Computed values

Task: estimate the RPBE//rev-vdW-DF2 result for the reaction Rh(EtCp)(cod)* → Rh(cyclo[C(CHCH3)CHCHCHCH])(cod)* + H* on Rh(111) precovered with 5.7 CO per nm² (1.57 nm² cell, cod: 1,5-cyclooctadiene).
Answer: reaction barrier measured from the adsorbed reactant 0.53 eV and ΔΔE_TS (covered − clean, each vs. gas phase) -0.52 eV

Task: estimate the optB88-vdW//rev-vdW-DF2 result for the surface reaction CHCCCO_ads → CHCC_ads + CO_ads over Ir(100) (remark: the same calculation in rev-vdW-DF2 missed its lab check).
Answer: reaction barrier measured from the adsorbed reactant 0.43 eV